DFT results

compound & system & functional & remark & result \\
\hline
clean TiN(100) surface & reaction SiMe2(NMe2)2 → SiMe2(NMe2)* + NMe2* (SiMe2(NMe2)2 = bis(dimethylamino)dimethylsilane), 1.16 nm² of surface per supercell & optB88-vdW//r²SCAN+rVV10 & r2SCAN+rVV10 missed its lab check on barriers & activation barrier (from the adsorbed state) 1.02 eV; transition-state energy (relative to the separated reactants) -0.37 eV \\
H/Si(111) at a coverage of one H on every top-layer Si atom & etch step (*Si)SiI3 + HF(g) + H2O(g) → *SiH + H2O(g) + SiI3F(g) (HF breaking the last Si-Si back bond, with H2O as the proton's relay), simulation box with 1.15 nm² in-plane area & HSE06-D3(BJ)//r²SCAN+rVV10 with a ωB97M-V cluster correction & r2SCAN+rVV10 missed its lab check on barriers; the saddle covers only part of the step & activation barrier (from the adsorbed state) 2.24 eV; transition-state energy (relative to the separated reactants) 1.52 eV; reverse barrier (from the adsorbed products) 2.82 eV \\
bare rutile TiO2(110) & etch step COF2(g) → COF (on 1 O) + F (on 1 Ti) (COF2 breaking its C-F bond), 1.15 nm² cell & HSE06-D3(BJ)//r²SCAN+rVV10 & not checked against measurements; sensitive to the slab's thickness & activation barrier (from the adsorbed state) 0.91 eV; transition-state energy (relative to the separated reactants) 0.25 eV; reverse barrier 2.04 eV; overall barrier (largest rise from any state to a later one) 0.91 eV \\
amorphous SiO2 terminated by -OSi(CH₃)₃ at 2.1 nm⁻² and -OH at 2.1 nm⁻² & etch step (*O)3Si(OH) + H2O(g) → (*O)2Si(OH)2 + *OH (H2O breaking the Si-O back bond), initial d(Si-O) = 1.60, 1.61, 1.62, 1.65 Å at the reacting Si, 1.65 Å bond broken, cell area 1.45 nm² & rev-vdW-DF2//r²SCAN+rVV10 & r2SCAN+rVV10 missed its lab check on barriers; a higher saddle may lie on the way; one patch of a glass that a learned potential made; one site of one small amorphous model & activation barrier (from the adsorbed state) 1.45 eV; transition-state energy (relative to the separated reactants) 0.95 eV; reverse barrier 1.01 eV \\
amorphous HfO2 with 6.7 OH per nm² & reaction O-H* + Hf(OtBu)4 → O-Hf(OtBu)3* + tBuOH (Hf(OtBu)4 = tetrakis(tert-butoxo)hafnium) at a full inhibitor layer of aniline (bound by aniline + OH* → C6H6N* + H2O; 4.2 per nm²), 1.19 nm² cell & rev-vdW-DF2//r²SCAN+rVV10 & not checked against measurements; a surface atom is drawn up, over an unknown barrier; an unconfirmed saddle; crowded by its periodic images; one patch of a glass that a learned potential made & activation barrier (from the adsorbed state) 2.46 eV \\
β-Si3N4(0001) substrate with reactive-site densities of 6.0 NH2/nm² and 6.0 NH/nm² & reaction N-MoCl4* + N2H4 → N-MoCl3(NHNH2)* + HCl (co-reactant's ligand exchange; following N-H* + MoCl5 → N-MoCl4* + HCl; the grafted Mo is bonded to one N of the surface; one surface proton has also moved), slab model with a 1.50 nm² lateral cell & r²SCAN+rVV10 & this method missed its lab check on barriers; a lower path may exist; the saddle may be that of another motion & activation barrier (from the adsorbed state) 1.20 eV; transition-state energy (relative to the separated reactants) 0.16 eV; reverse barrier (from an intermediate) 0.72 eV; overall barrier (largest rise from any state to a later one, desorption included) 1.59 eV \\
OH-covered wurtzite ZnO(0001) with 5.6 bridging OH groups per nm² & reaction O-H* + Zr(NMe2)4 → O-Zr(NMe2)3* + HNMe2 (first ligand exchange), slab model with a 1.08 nm² lateral cell & r²SCAN+rVV10 & this method missed its lab check on barriers; other bonds change too; the polar slab has an unscreened field & activation barrier (from the start of the path) 0.16 eV; transition-state energy (relative to the separated reactants) -2.72 eV; reverse barrier (from the adsorbed products) 0.74 eV; overall barrier (largest rise from any state to a later one, desorption included) 0.36 eV \\
Si44O66 model of amorphous SiOₓ with x = 1.5 & reaction Si-O + HF → Si-F + H-O of one molecule with one Si-O bond, at the bond with the most stable TS found & r²SCAN+rVV10 & barely checked against measurements; the glass is a bond-switching model; probably about 0.2 eV too low, to judge by coupled cluster on molecules & activation barrier (from the molecule's lowest state beside the bond) 0.75 eV \\
Al(111) at a terrace loading of 0.9 H/nm² & etch step *Al + *H → AlH(g) (the Al is an adatom, and takes H from the terrace), periodic surface cell, 1.10 nm² in area & RPBE//r²SCAN+rVV10 & not checked against measurements; the saddle may be that of another motion & activation barrier 0.07 eV; reverse barrier (from the adsorbed products) 0.43 eV; overall barrier (largest rise from any state to a later one, desorption included) 1.63 eV \\
(100)-(2×1) Si0.5Ge0.5 with one Cl on each dimer atom & etch step (*Ge)(*Si)SiCl2 + HCl(g) → (*Si)SiCl3 + *GeH (HCl breaking the Si-Ge back bond; once the site has reacted with 1 HCl), periodic surface cell, 1.22 nm² in area & rev-vdW-DF2//r²SCAN+rVV10 & r2SCAN+rVV10 missed its lab check on barriers; includes the strain of a crowded layer; one random arrangement of the alloy & activation barrier (from the adsorbed state) 1.48 eV; transition-state energy (relative to the separated reactants) 1.33 eV; overall barrier (largest rise from any state to a later one) 1.48 eV \\
Cu(100) at a terrace loading of 5.9 Cl/nm² & etch step *CuCl + *Cl → CuCl2(g) (the Cu is an adatom, and takes Cl from the terrace), periodic surface cell, 1.01 nm² in area & RPBE//r²SCAN+rVV10 & not checked against measurements & activation barrier 0.00 eV; reverse barrier (from the adsorbed products) 0.43 eV \\
amorphous Ta2O5 with 4.7 OH/nm² & reaction Ru(C6H6)(chd) → Ru(C6H6)* + chd (Ru(C6H6)(chd) = (benzene)(1,3-cyclohexadiene)ruthenium), 1.27 nm² of surface per supercell & ωB97M-V//r²SCAN+rVV10 & r2SCAN+rVV10 missed its lab check on barriers; a lower path may exist; one patch of a glass that a learned potential made; the saddle may be that of another motion; the slab has a lower form & activation barrier (from the adsorbed state) 2.45 eV; transition-state energy (relative to the separated reactants) 1.08 eV \\